DFT results

formula	system	method	remark	result
shorted metal-ferroelectric-metal structure of Pca2_1 ZrO₂(001) with Pt(110) as top and bottom electrodes	8 cation planes thick, fcc Pt strained to fit the film, abrupt single-domain model, polarization counted from cubic fluorite, polarized from bottom to top, with one O moved from the film's outermost layer into the electrode at the bottom interface, one per 80 Å², neutral cell	r²SCAN+rVV10	not checked against measurements; the electrode is strained by up to 5.3%; an electrode reconstructed; the defect may be spread over several sites	relaxed vacancy–Zr nearest-neighbor distance 2.26 Å; relaxed vacancy–Pt nearest-neighbor distance 1.73 Å; relaxed vacancy–O nearest-neighbor distance 2.45 Å; distance from the moved O to the nearest Pt after relaxation 1.98 Å
ferroelectric o-phase (Pca21) Hf₀.₅Zr₀.₅O₂ (001) layer between two grounded Nb-terminated NbN (111) contacts	8 cation planes thick, ordered alloy, rock-salt NbN strained to fit the film, abrupt single-domain model, polarization counted from cubic fluorite, polarized from bottom to top, with one O moved from the film's outermost layer into the electrode at the top interface, one per 79 Å², neutral cell	r²SCAN+rVV10	not checked against measurements; an electrode reconstructed	relaxed vacancy–Zr nearest-neighbor distance 1.81 Å; relaxed vacancy–O nearest-neighbor distance 2.54 Å; relaxed vacancy–Nb nearest-neighbor distance 1.95 Å; relaxed vacancy–N nearest-neighbor distance 2.91 Å; relaxed vacancy–Hf nearest-neighbor distance 2.08 Å; distance from the moved O to the nearest Nb after relaxation 2.19 Å